At the HSE06 + spin-orbit coupling level, the junction between gallium nitride and InₓAl₁₋ₓN (x = 0.1875), (101̄0) orientation, at the in-plane lattice constant of In₀.₁₈₇₅Al₀.₈₁₂₅N shows a conduction band lineup (In₀.₁₈₇₅Al₀.₈₁₂₅N measured from GaN) of 0.192 eV and a computed bandgap of GaN of 3.29 eV.

At the HSE06 + spin-orbit coupling level, In0.125Ga0.875As/Al0.0625Ga0.9375As0.4375P0.5625 on Al0.0625Ga0.9375As0.4375P0.5625(001) shows a conduction band lineup (Al₀.₀₆₂₅Ga₀.₉₃₇₅As₀.₄₃₇₅P₀.₅₆₂₅ measured from In₀.₁₂₅Ga₀.₈₇₅As) of 0.393 eV, a valence band lineup (In₀.₁₂₅Ga₀.₈₇₅As measured from Al₀.₀₆₂₅Ga₀.₉₃₇₅As₀.₄₃₇₅P₀.₅₆₂₅) of 0.462 eV, a computed bandgap of In₀.₁₂₅Ga₀.₈₇₅As of 1.18 eV and a computed bandgap of Al₀.₀₆₂₅Ga₀.₉₃₇₅As₀.₄₃₇₅P₀.₅₆₂₅ of 2.03 eV.